Simulation summary

Formula & Symmetry & Case & Functional & Remark & Result \\
\hline
Ti11MoSe16 & Pm & - & DFT-PBEsol & - & electronic density of states near the Fermi level (within about 0.4 eV) 0.565 states/eV per atom \\
cubic ordered Ba0.75Sr0.25Au & Im-3m & neutral interstitial strontium (Sr_i), 32-atom cell, μi = μi(pure element) & DFT-r2SCAN & - & E_form 2.63 eV \\
rhombohedral Pt4Fe & R-3m & (10-11)-oriented surface, t_film = 9.4 Å & MEAM (force field) & - & surface energy γ 2.31 J m-2 \\
pyrite-type ruthenium(IV) oxide & - & phosphorus-for-oxygen substitution (P_O), 1 of 32 replaced & DFT-PBEsol & - & electronic density of states near the Fermi level (within about 0.4 eV) 0.581 states/eV per atom \\
B5N4P & Imm2 & neutral B vacancy (next to 2 N and 2 P), 70-atom cell, from the pure elements & vdW-DF2 & doubtful: it includes the strain energy of another functional's geometry & E_form -0.85 eV \\
BaPd2Al & Pmmn & (100) surface, 6.5 Å film & DFT-PBEsol & - & average nearest-neighbor distance ⟨dNN⟩ 2.680 Å; slab thickness between the outermost nuclei 4.747 Å; shortest nearest-neighbor distance 2.473 Å \\
monoclinic Nb2TiSnS8 & Cm & - & optPBE-vdW & - & electronic density of states near the Fermi level (within about 0.4 eV) 0.381 states/eV per atom \\
monoclinic Pt6Rh2Ru & C2/m & (001)-oriented surface, t_film = 7.8 Å & r2SCAN+SOC & - & surface energy γ 2.48 J m-2 \\
HfTaSnSe6 & P3m1 & V substituting for Ta, 1 in 4 & r2SCAN+D3(BJ) & doubtful: the average over energy may be far from the value at the Fermi level itself, and can even change the other way & spin polarisation of the electronic states near the Fermi level 26.06 % \\
VNi3 & Pmmn & - & DFT-PBEsol & - & Debye characteristic temperature from elastic data 500.7 K \\
Ni4Si & I4/m & Zn substituting for Ni, 25% Zn & DFT (LDA) & - & electronic density of states near the Fermi level (within about 0.4 eV) 0.470 states/eV per atom \\
tetragonal InIr2Mg & P4/mmm & neutral indium vacancy (V_In), 32-atom supercell & DFT-HSE06 & - & electronic density of states near the Fermi level (within about 0.4 eV) 0.309 states/eV per atom \\